Calculated properties

Calculations on amorphous Si$_{50}$Se$_{50}$ with r2SCAN with HSE06's shift (remark: a learned potential made the glass; this method failed a lab check: Tauc gap, between like materials) yield a calculated optical band gap (Tauc) of 1.87 eV.
With r2SCAN with HSE06's shift, we obtain for amorphous 55.5B$_2$O$_3$·31.9MgO·12.6Al$_2$O$_3$ (remark: a learned potential made the glass) a calculated optical band gap (Tauc) of 7.05 eV and an index of refraction at 633 nm of 1.539.
Calculations on amorphous Zr52Al22Ti14Sc12 oxide with r2SCAN with HSE06's shift (remark: a learned potential made the glass) yield a calculated optical band gap (Tauc) of 4.42 eV and an index of refraction at 633 nm of 2.127.
Calculations on amorphous Ge33Te45Se22 with r2SCAN with HSE06's shift (remark: a learned potential made the glass; this method failed a lab check: Tauc gap, between like materials) yield a calculated optical band gap (Tauc) of 0.630 eV.
Calculations on amorphous 57HfO$_2$·31.3SiO$_2$·11.7Ta$_2$O$_5$ with r2SCAN with HSE06's shift (remark: a learned potential made the glass) yield a calculated optical band gap (Tauc) of 5.20 eV and an index of refraction at 633 nm of 1.897.
With r2SCAN with HSE06's shift, we obtain for amorphous 57.5Ta$_2$O$_5$·42.5TiO$_2$ (remark: a learned potential made the glass) a calculated optical band gap (Tauc) of 4.45 eV and an index of refraction at 633 nm of 2.158.
With r2SCAN with HSE06's shift, we obtain for amorphous 62HfO$_2$·38ZrO$_2$ (remark: a learned potential made the glass) a calculated optical band gap (Tauc) of 5.20 eV and an index of refraction at 633 nm of 2.118.
Calculations on amorphous Si$_{18}$Sb$_{21}$S$_{61}$ with r2SCAN with HSE06's shift (remark: a learned potential made the glass; this method failed a lab check: Tauc gap, between like materials) yield a calculated optical band gap (Tauc) of 2.01 eV.
With r2SCAN with HSE06's shift, we obtain for amorphous 52HfO$_2$·26TiO$_2$·22ZrO$_2$ (remark: a learned potential made the glass) a calculated optical band gap (Tauc) of 4.31 eV and an index of refraction at 633 nm of 2.196.
With r2SCAN with HSE06's shift, we obtain for amorphous 68SiO$_2$·32ZnO (remark: a learned potential made the glass) a calculated optical band gap (Tauc) of 4.73 eV and an index of refraction at 633 nm of 1.568.
With r2SCAN with HSE06's shift, we obtain for amorphous 49.2Ta$_2$O$_5$·36.1HfO$_2$·14.8La$_2$O$_3$ (remark: a learned potential made the glass) a calculated optical band gap (Tauc) of 4.88 eV and an index of refraction at 633 nm of 2.084.
With r2SCAN with HSE06's shift, we obtain for amorphous Si$_{0.88}$Zr$_{0.12}$O$_{0.38}$N$_{1.08}$ (remark: a learned potential made the glass) a calculated optical band gap (Tauc) of 3.47 eV and an index of refraction at 633 nm of 2.031.
Calculations on amorphous 44.8BaO·40.2SiO$_2$·14.9Al$_2$O$_3$ with r2SCAN with HSE06's shift (remark: a learned potential made the glass) yield a calculated optical band gap (Tauc) of 5.82 eV and an index of refraction at 633 nm of 1.667.
Calculations on amorphous La46Hf36Si18 oxide with r2SCAN with HSE06's shift (remark: a learned potential made the glass) yield a calculated optical band gap (Tauc) of 5.52 eV and an index of refraction at 633 nm of 1.979.
Calculations on amorphous Sb32Te55Se13 with r2SCAN with HSE06's shift (remark: a learned potential made the glass; this method failed a lab check: Tauc gap, between like materials) yield a calculated optical band gap (Tauc) of 0.726 eV.
With r2SCAN with HSE06's shift, we obtain for amorphous Zr93Si7 oxynitride with 29% N (remark: a learned potential made the glass) a calculated optical band gap (Tauc) of 3.47 eV and an index of refraction at 633 nm of 2.381.